First-principles data

r2SCAN meta-GGA gives orthorhombic Ga1 Hf2 Zn3 (space group Pmm2, no. 25) a CIE L* of 75, an a* of 0.00, a colour coordinate b* of 5 and a colour coordinate C* (CIELAB) of 5.

r2SCAN meta-GGA predicts that hexagonal La4 Si5 Zn3 (space group P-6m2, no. 187) has a CIE L* of 75, an a* of 1, a colour coordinate b* of 3 and a colour coordinate C* (CIELAB) of 4.

r2SCAN meta-GGA gives hexagonal Ag1 In2 Mg6 (space group P-62m, no. 189) a CIE L* of 92, an a* of 1, a colour coordinate b* of -1 and a colour coordinate C* (CIELAB) of 1.

r2SCAN meta-GGA gives hexagonal Ag1 Pb1 Y1 (space group P-62m, no. 189) a CIE L* of 77, an a* of 1, a colour coordinate b* of -4 and a colour coordinate C* (CIELAB) of 4.

r2SCAN meta-GGA predicts that NiAs-type TiAs (space group P6_3/mmc, no. 194) has a CIE L* of 73, an a* of 1, a colour coordinate b* of 3 and a colour coordinate C* (CIELAB) of 3.

r2SCAN+rVV10 predicts that Ba3Zn2Sb2As2 (space group C2/m) has a CIE L* of 70, an a* of -3, a colour coordinate b* of -1 and a colour coordinate C* (CIELAB) of 3.

r2SCAN meta-GGA predicts that hexagonal Hf1 Zn2 (space group P6_3/mmc, no. 194) has a CIE L* of 73, an a* of 2, a colour coordinate b* of 3 and a colour coordinate C* (CIELAB) of 4.

r2SCAN meta-GGA predicts that HfPd14Cu (space group P4/mmm) has a CIE L* of 83, an a* of 3, a colour coordinate b* of 6 and a colour coordinate C* (CIELAB) of 6.

r2SCAN meta-GGA gives tetragonal Mg3 Sc1 Y2 (space group P4/mmm, no. 123) a CIE L* of 78, an a* of 1, a colour coordinate b* of -2 and a colour coordinate C* (CIELAB) of 2.

r2SCAN meta-GGA predicts that orthorhombic Hf4 O1 (space group Cmce, no. 64) has a CIE L* of 78, an a* of 0.00, a colour coordinate b* of -2 and a colour coordinate C* (CIELAB) of 2.

r2SCAN meta-GGA predicts that trigonal Al2 Ca1 Ge2 (space group P-3m1, no. 164) has a CIE L* of 74, an a* of -1, a colour coordinate b* of -6 and a colour coordinate C* (CIELAB) of 6.

r2SCAN meta-GGA predicts that orthorhombic Nb2 Ta1 (space group Cmmm, no. 65) has a CIE L* of 75, an a* of 3, a colour coordinate b* of -4 and a colour coordinate C* (CIELAB) of 5.

r2SCAN meta-GGA predicts that tetragonal La5 Mg1 Sc2 (space group I4mm, no. 107) has a CIE L* of 87, an a* of 0.00, a colour coordinate b* of 1 and a colour coordinate C* (CIELAB) of 1.

r2SCAN meta-GGA gives orthorhombic Nb5 P6 Ti5 (space group Amm2, no. 38) a CIE L* of 79, an a* of 2, a colour coordinate b* of 1 and a colour coordinate C* (CIELAB) of 3.

r2SCAN meta-GGA predicts that tetragonal Ru5 Sc1 Zr4 (space group P4/mmm, no. 123) has a CIE L* of 75, an a* of 4, a colour coordinate b* of 2 and a colour coordinate C* (CIELAB) of 4.

r2SCAN meta-GGA predicts that cubic Sr1 Tl3 (space group Pm-3m, no. 221) has a CIE L* of 94, an a* of 0.00, a colour coordinate b* of 5 and a colour coordinate C* (CIELAB) of 5.

r2SCAN meta-GGA predicts that tetragonal Nb4 Si3 W1 (space group I4/mcm, no. 140) has a CIE L* of 79, an a* of 2, a colour coordinate b* of 3 and a colour coordinate C* (CIELAB) of 3.

r2SCAN meta-GGA predicts that tetragonal Mg1 Pt7 Sb2 (space group I4/mmm, no. 139) has a CIE L* of 84, an a* of 2, a colour coordinate b* of 2 and a colour coordinate C* (CIELAB) of 3.

r2SCAN meta-GGA predicts that CaLa2Mg (space group Immm) has a CIE L* of 86, an a* of 0.00, a colour coordinate b* of 2 and a colour coordinate C* (CIELAB) of 2.

r2SCAN meta-GGA predicts that Pt6CdSn (space group P4/mmm) has a CIE L* of 85, an a* of -1, a colour coordinate b* of 6 and a colour coordinate C* (CIELAB) of 7.

r2SCAN meta-GGA predicts that ScPdZn (space group Cmcm) has a CIE L* of 75, an a* of 7, a colour coordinate b* of 8 and a colour coordinate C* (CIELAB) of 11.

r2SCAN+rVV10 gives monoclinic Ge3 La6 S2 Te1 (space group C2/m, no. 12) a CIE L* of 62, an a* of 2, a colour coordinate b* of -4 and a colour coordinate C* (CIELAB) of 5.

r2SCAN meta-GGA gives orthorhombic Ca1 Ga6 Mg2 (space group Immm, no. 71) a CIE L* of 83, an a* of -1, a colour coordinate b* of -2 and a colour coordinate C* (CIELAB) of 2.

r2SCAN meta-GGA gives rhombohedral B2 C1 La1 (space group R-3m, no. 166) a CIE L* of 69, an a* of 0.00, a colour coordinate b* of 4 and a colour coordinate C* (CIELAB) of 4.

r2SCAN meta-GGA gives orthorhombic Al2 La1 Pd1 (space group Cmcm, no. 63) a CIE L* of 77, an a* of 0.00, a colour coordinate b* of 3 and a colour coordinate C* (CIELAB) of 3.

r2SCAN meta-GGA predicts that orthorhombic Al3 Au1 Ru2 (space group Cmmm, no. 65) has a CIE L* of 75, an a* of 1, a colour coordinate b* of 7 and a colour coordinate C* (CIELAB) of 7.

r2SCAN meta-GGA gives hexagonal Ga1 N2 P1 Ti4 (space group P-6m2, no. 187) a CIE L* of 79, an a* of -2, a colour coordinate b* of 0.00 and a colour coordinate C* (CIELAB) of 2.

r2SCAN meta-GGA gives cubic Ir1 Zn7 (space group Fm-3m, no. 225) a CIE L* of 80, an a* of 5, a colour coordinate b* of 0.00 and a colour coordinate C* (CIELAB) of 5.

r2SCAN meta-GGA predicts that Ta5W4Pt (space group P4/mmm) has a CIE L* of 79, an a* of 2, a colour coordinate b* of 5 and a colour coordinate C* (CIELAB) of 6.

r2SCAN meta-GGA gives cubic P1 Pd12 Y4 (space group Im-3m, no. 229) a CIE L* of 78, an a* of -3, a colour coordinate b* of -2 and a colour coordinate C* (CIELAB) of 3.

r2SCAN meta-GGA gives orthorhombic Ga3 Ni1 Sr2 (space group Pmm2, no. 25) a CIE L* of 82, an a* of -4, a colour coordinate b* of 18 and a colour coordinate C* (CIELAB) of 18.

r2SCAN meta-GGA gives cubic Au1 Ca1 Pt1 Sr1 (space group F-43m, no. 216) a CIE L* of 80, an a* of -3, a colour coordinate b* of 4 and a colour coordinate C* (CIELAB) of 5.